Simulation summary

Within r2SCAN meta-GGA, an isolated Mo solute atom in MoRh16Pt7 (Cm) (remark: with the Mo on Rh) is found to have a dopant solution energy of -1.34 eV, an enthalpy of solution of the dopant at saturation of 0.35 eV, an impurity relaxation volume Ω_rel of 1.4 Å^3 and an Eb (solute–vacancy) of -0.05 eV.
Within r2SCAN meta-GGA, a dilute Al solute in Ti16AlSi31 (C2) is found to have a dopant solution energy of 0.38 eV, an enthalpy of solution of the dopant at saturation of 0.71 eV, an impurity relaxation volume Ω_rel of 3.6 Å^3 and an Eb (solute–vacancy) of 0.38 eV.
An isolated Li solute atom in LiTi16Fe15 (Fm-3m) was studied in r2SCAN meta-GGA, where its dopant solution energy equals 0.76 eV, its enthalpy of solution of the dopant at saturation equals 0.76 eV, its impurity relaxation volume Ω_rel equals 2.1 Å^3 and its Eb (solute–vacancy) equals -0.45 eV.
An isolated Ti solute atom in TiPd15B8 (Cm) was studied in r2SCAN meta-GGA, where its dopant solution energy equals -0.15 eV, its enthalpy of solution of the dopant at saturation equals 2.65 eV, its impurity relaxation volume Ω_rel equals 2.2 Å^3 and its Eb (solute–vacancy) equals 0.55 eV.
Within r2SCAN meta-GGA, an isolated Ir solute atom in IrCu47Sn16 (Cm) is found to have a dopant solution energy of -0.09 eV, an enthalpy of solution of the dopant at saturation of 0.81 eV, an impurity relaxation volume Ω_rel of 2.6 Å^3 and an Eb (solute–vacancy) of -0.01 eV.
An isolated Co solute atom in CoCu47Sn16 (Cm) was studied in DFT (PBEsol), where its dopant solution energy equals 0.31 eV, its enthalpy of solution of the dopant at saturation equals 0.51 eV, its impurity relaxation volume Ω_rel equals -2.7 Å^3 and its Eb (solute–vacancy) equals 0.06 eV.
An isolated P solute atom in W5B18P (P3m1) was studied in r2SCAN meta-GGA (remark: with the P on B), where its dopant solution energy equals 2.50 eV, its enthalpy of solution of the dopant at saturation equals 3.90 eV, its impurity relaxation volume Ω_rel equals 7.5 Å^3 and its Eb (solute–vacancy) equals 2.41 eV.
Within r2SCAN meta-GGA, an isolated Co solute atom in V15CoC8 (Cm) is found to have a dopant solution energy of 1.44 eV, an enthalpy of solution of the dopant at saturation of 1.47 eV, an impurity relaxation volume Ω_rel of -2.3 Å^3 and an Eb (solute–vacancy) of 0.88 eV.